When gaseous CoCl3 (name: cobalt trichloride) is calculated with ωB97X-D3(BJ), the zero-point energy is 0.103 eV.